Mg4SnS6 (Cc) was studied in r2SCAN shifted to the HSE06 gap, where its direct absorption edge (α = 1 μm⁻¹) equals 3.60 eV, its theoretical absorption onset relative to the band gap equals 0.17 eV, its direct absorption edge (α = 10 μm⁻¹) equals 4.11 eV, its α at 589 nm (direct transitions only) equals 0.00 per μm and its limiting efficiency of a 0.5-micrometre-thick solar cell based on the direct absorption spectrum equals 1.0 %.

Within r2SCAN+rVV10 shifted to the HSE06 gap, monoclinic F10SrTe2 (C2/c) is found to have a direct absorption edge (α = 1 μm⁻¹) of 6.71 eV, a theoretical absorption onset relative to the band gap of 0.15 eV, a direct absorption edge (α = 10 μm⁻¹) of 6.78 eV, an α at 589 nm (direct transitions only) of 0.00 per μm and a limiting efficiency of a 0.5-micrometre-thick solar cell based on the direct absorption spectrum of 0.0 %.

Within r2SCAN shifted to the HSE06 gap, monoclinic GdO4Ta (P2/c) is found to have a direct absorption edge (α = 1 μm⁻¹) of 6.15 eV, a theoretical absorption onset relative to the band gap of 0.48 eV, a direct absorption edge (α = 10 μm⁻¹) of 6.31 eV, an α at 589 nm (direct transitions only) of 0.00 per μm and a limiting efficiency of a 0.5-micrometre-thick solar cell based on the direct absorption spectrum of 0.0 %.

trigonal AgCl8Co2Rb3 (P-3m1) was studied in r2SCAN+U+rVV10 shifted to the HSE06 gap, where its direct absorption edge (α = 1 μm⁻¹) equals 4.38 eV, its theoretical absorption onset relative to the band gap equals 0.37 eV, its direct absorption edge (α = 10 μm⁻¹) equals 4.67 eV, its α at 589 nm (direct transitions only) equals 0.00 per μm and its limiting efficiency of a 0.5-micrometre-thick solar cell based on the direct absorption spectrum equals 0.0 %.

Within r2SCAN shifted to the HSE06 gap, hexagonal Ga2O9Se3 (P63/m) is found to have a direct absorption edge (α = 1 μm⁻¹) of 5.76 eV, a theoretical absorption onset relative to the band gap of 0.09 eV, a direct absorption edge (α = 10 μm⁻¹) of 6.20 eV, an α at 589 nm (direct transitions only) of 0.00 per μm and a limiting efficiency of a 0.5-micrometre-thick solar cell based on the direct absorption spectrum of 0.0 %.

tetragonal Cl5CsEu2 (I4/mcm) was studied in r2SCAN+rVV10 shifted to the HSE06 gap, where its direct absorption edge (α = 1 μm⁻¹) equals 3.28 eV, its theoretical absorption onset relative to the band gap equals 0.01 eV, its direct absorption edge (α = 10 μm⁻¹) equals 3.93 eV, its α at 589 nm (direct transitions only) equals 0.00 per μm and its limiting efficiency of a 0.5-micrometre-thick solar cell based on the direct absorption spectrum equals 2.3 %.

Within r2SCAN shifted to the HSE06 gap, tetragonal BrCs2F6Na (I4/mmm) is found to have a direct absorption edge (α = 1 μm⁻¹) of 4.80 eV, a theoretical absorption onset relative to the band gap of 0.11 eV, a direct absorption edge (α = 10 μm⁻¹) of 5.14 eV, an α at 589 nm (direct transitions only) of 0.00 per μm and a limiting efficiency of a 0.5-micrometre-thick solar cell based on the direct absorption spectrum of 0.0 %.

monoclinic Al2Cl8Fe (C2/m) was studied in r2SCAN+U+rVV10 shifted to the HSE06 gap, where its direct absorption edge (α = 1 μm⁻¹) equals 4.62 eV, its theoretical absorption onset relative to the band gap equals 0.57 eV, its direct absorption edge (α = 10 μm⁻¹) equals 5.42 eV, its α at 589 nm (direct transitions only) equals 0.00 per μm and its limiting efficiency of a 0.5-micrometre-thick solar cell based on the direct absorption spectrum equals 0.0 %.

orthorhombic F3Sb (Ama2) was studied in r2SCAN shifted to the HSE06 gap+SOC, where its direct absorption edge (α = 1 μm⁻¹) equals 6.02 eV, its theoretical absorption onset relative to the band gap equals 0.31 eV, its direct absorption edge (α = 10 μm⁻¹) equals 6.09 eV, its α at 589 nm (direct transitions only) equals 0.00 per μm and its limiting efficiency of a 0.5-micrometre-thick solar cell based on the direct absorption spectrum equals 0.0 %.

Within r2SCAN shifted to the HSE06 gap, BiZnVO5 (P21/c) is found to have a direct absorption edge (α = 1 μm⁻¹) of 4.31 eV, a theoretical absorption onset relative to the band gap of 0.07 eV, a direct absorption edge (α = 10 μm⁻¹) of 4.37 eV, an α at 589 nm (direct transitions only) of 0.00 per μm and a limiting efficiency of a 0.5-micrometre-thick solar cell based on the direct absorption spectrum of 0.0 %.

Within r2SCAN shifted to the HSE06 gap, ZnSb2O(PO4)2 (P212121) is found to have a direct absorption edge (α = 1 μm⁻¹) of 5.11 eV, a theoretical absorption onset relative to the band gap of 0.02 eV, a direct absorption edge (α = 10 μm⁻¹) of 5.64 eV, an α at 589 nm (direct transitions only) of 0.00 per μm and a limiting efficiency of a 0.5-micrometre-thick solar cell based on the direct absorption spectrum of 0.0 %.

Within r2SCAN+rVV10 shifted to the HSE06 gap, orthorhombic C9H8N2O7 (Fdd2) is found to have a direct absorption edge (α = 1 μm⁻¹) of 6.04 eV, a theoretical absorption onset relative to the band gap of 0.06 eV, a direct absorption edge (α = 10 μm⁻¹) of 6.80 eV, an α at 589 nm (direct transitions only) of 0.00 per μm and a limiting efficiency of a 0.5-micrometre-thick solar cell based on the direct absorption spectrum of 0.0 %.